DFT results

When orthorhombic TbIrSi2 in Immm, No. 71 (under uniaxial strain of -3% in the [100] direction) is calculated with PBE, the lattice constant a is 4.081 Å, the b is 8.648 Å, the unit-cell edge length c is 16.01 Å, the crystal density is 9.574 g/cm³, the ⟨d_NN⟩ is 2.533 Å and the shortest Si–neighbor distance in the first coordination shell is 2.371 Å.